First-principles data

- first transition state in the aqueous cleavage of the Si-O bond of Si(CH3)3-OSi(CH3)3 by OH⁻, 3 further explicit waters, etchant at 1 mol/L, associative path; at this point: Si-O forms: ωB97M-V/SMD//B3LYP-D4 Wiberg bond order between the central Si and the leaving O 0.57, IAO partial charge of the central Si 1.51 e, IAO charge on the leaving O -0.99 e, Si-O WBO (bond being formed) 0.21
- bare W(100) slab, one impact of a neutral 15 eV He atom, incident along the normal, on a line that passes 1.18 Å from W at the top and 1.37 Å from W 1.5 Å below the top, slab at 0 K: r2SCAN meta-GGA (remark: not checked against measurements; one trajectory, not a mean) lasting energy change (of the relaxed slab holding the He and whatever left it, at rest, over the untouched slab and the free projectile) 5.54 eV
- non-crystalline SiO₂ of normal mass density from a bond-switching simulation, one CO2 molecule: transition-state theory on rev-vdW-DF2 on r2SCAN+rVV10 geometries (remark: not checked against measurements; the glass is a bond-switching model; uncertain by an order of magnitude or more; a real film may be far more permeable) log10 P (P in mol m⁻¹ s⁻¹ Pa⁻¹, dilute gas, 200 °C, median of 5 cells) -24.9, log10 P (P in mol m⁻¹ s⁻¹ Pa⁻¹, dilute gas, 400 °C, median of 5 cells) -22.2, log10 P (P in mol m⁻¹ s⁻¹ Pa⁻¹, dilute gas, 900 °C, median of 5 cells) -19.4
- amorphous mixed oxide of indium, gallium and zinc in the atomic proportions 1:1:2, O atom (bonded to 2 In and 2 Zn; 2.92 Å from the defect) at interstitial H (charge -1; as a hydroxyl; nearest metals Zn at 2.4 Å, Zn at 2.4 Å, Zn at 2.5 Å, Ga at 2.8 Å and In at 3.0 Å): HSE06 on r2SCAN geometries (remark: such values missed their lab check; a learned potential made the glass; it may ionize in a larger cell; metals trap two of the electrons, and in HSE06 such forms are almost never as stable as charge +1) ¹⁷O quadrupole coupling constant (C_Q) 2.98 MHz
- dititanium nitride (P4₂/mnm), vacancy-mediated Si diffusion, substitutional on the Ti site, paired with V_Ti: PBEsol on r2SCAN geometries (remark: not checked against measurements; activation energies built on it missed their lab check) activation energy for migration in three dimensions 2.26 eV, highest transition-state energy among the impurity hops, referenced to the ground-state impurity–vacancy complex 2.23 eV
- the gas-phase dissociation VO2Cl⁻ → VOCl⁻ + O: ωB97M-V//ωB97X-D3(BJ) (remark: not checked against measurements; unsure, as CCSD(T) disagrees) fragmentation energy at 0 K 6.44 eV
- body-centred cubic molybdenum (110) substrate with a thin melt-quenched SiC coating, film areal density 45×10¹⁴ cm⁻², averaged over 2 structural models, A = 112 Å²: r2SCAN + Boltzmann transport (remark: this method missed its lab check; a learned potential made the layer) complement of the specularity parameter, 1 - p (0 for specular scattering) 0.739, direction-averaged (ρ − ρ_bulk)·d per surface of a thick film 7.79 μΩ cm nm, thickness-normalized surface resistivity contribution, Δρ·t per surface, thick film, [001] current direction 9.35 μΩ cm nm, thickness-normalized surface resistivity contribution, Δρ·t per surface, thick film, [11̄0] current direction 6.23 μΩ cm nm
- P substituting for Si at the Σ5 (310)[001] symmetric tilt grain boundary in fluorite NiSi₂, solute replacing Si at 1.1 Å from the GB plane, coverage of 1 atom per 0.92 nm²: r2SCAN meta-GGA (remark: not checked against measurements) segregation energy from substitutional solution in the NiSi₂ bulk (negative when the solute is bound) -0.51 eV
- β-Si₃N₄(0001) covered with NH₂ (6.0 nm⁻²) and NH (6.0 nm⁻²), band of the antisymmetric N-H stretch of weakly hydrogen-bonded NH2 bonded to Si (the higher in wavenumber of 2 such; one mode per cell) at the reacting site after the step Mo(CO)6 → Mo(CO)5* + CO, in-plane cell area of 1.5 nm²: DFT (PBEsol) (remark: such values missed their lab check in r2SCAN+rVV10; the product may have lower forms) harmonic wavenumber 3531 cm^-1
- amorphous mixed oxide of indium, gallium and zinc in the atomic proportions 1:3:6, O atom (bonded to 1 Ga and 3 Zn; 2.83 Å from the defect) at an O vacancy (charge 0; the missing O was bonded to 2 Ga and 2 Zn; nearest metals Ga at 1.4 Å, Ga at 1.6 Å, Zn at 2.1 Å, Zn at 2.5 Å and Zn at 3.3 Å): r2SCAN meta-GGA (remark: not checked against measurements; a learned potential made the glass; with the core hole its sign may differ) O 1s XPS binding energy shift (initial-state approximation) referenced to the mean of all O sites in the defect-free film -0.07 eV, defect-induced initial-state shift in the O 1s binding energy of the same atom -0.06 eV
- Hf-doped SrTiO₃ perovskite (4 Hf replacing Ti per 8 f.u.), one quasi-random cell, stress-free, space group Cc: r2SCAN+rVV10 (remark: not checked against measurements) effective coordination number of Ti 5.6, maximum atomic displacement of Ti relative to its ideal position 0.12 angstrom, average Hf bond length 2.060 angstrom, minimum first-shell bond length R_min of Hf 2.030 angstrom, effective coordination number of Hf 6, maximum atomic displacement of Hf relative to its ideal position 0.03 angstrom
- gallium arsenide, Sb_Ga defect, defect charge +1, spin moment 1 μB, 1×10²⁰ defects per cm³, phonon-electron scattering not included: r2SCAN + T-matrix and Boltzmann transport (remark: this method missed its lab check on dopants that give free carriers; the defect's scattering is probably a little low; leaves out scattering by the defect's spin or reorientation) mean phonon-defect scattering rate at 0.5 THz (force-constant perturbation only) 0.29 ns⁻¹, mean phonon-defect scattering rate at 1 THz (force-constant perturbation only) 10 ns⁻¹, mean phonon-defect scattering rate at 1.5 THz (force-constant perturbation only) 220 ns⁻¹, mean phonon-defect scattering rate at 2 THz (force-constant perturbation only) 80 ns⁻¹, mean phonon-defect scattering rate at 3 THz (force-constant perturbation only) 38 ns⁻¹, mean phonon-defect scattering rate at 4 THz (force-constant perturbation only) 5.2 ns⁻¹
- zinc blende SiGe, Siᵢ defect, an ordered alloy, charge -1, spin 1/2, about C1 symmetry, nucleus: Si with 1 Si at 2.37 Å and 3 Ge at 2.41 to 2.42 Å, 2.92 Å from the atom with the most spin: PBEsol on HSE06 geometries (remark: the state is in doubt; probably depends on the cell's size) Voronoi spin population of the atom 0.033 electrons
- IGZO (P2/m), nearest-neighbor Sn_In–V_In pair, Ga and Zn ordered in rows, charge -1, spin 1/2, on the In site with 6 O at a mean 2.19 Å and the In site with 6 O at a mean 2.19 Å, about C1 symmetry, nucleus: Ga with 5 O at 1.87 to 2.16 Å, 4.8 Å from the atom with the most spin: r2SCAN on HSE06 geometries ⁶⁹Ga nuclear quadrupole coupling eQV_zz/h 8.02 MHz, Voronoi spin population of the atom 0.000 electrons
- reaction Ru(acac)3(g) + 3/2 SiH(CH3)3(g) → Ru(s) + 3/2 SiH3OC(CH3)(CHC(CH3)(O))(g) + 21/4 C2H4(g) + 3/2 CO2(g), acac: acetylacetonate: RPBE//rev-vdW-DF2 (remark: this method missed its lab check, putting depositions too far uphill) ΔE_elec of reaction 3.63 eV, reaction free energy at 200 °C with each gas at 1 bar -1.10 eV, reaction free energy at 300 °C with each gas at 1 bar -1.98 eV, reaction free energy at 400 °C with each gas at 1 bar -2.84 eV
- Heusler Ni₂ZnGe: RPBE (remark: not checked against measurements) squared Drude plasma energy 39.1 eV²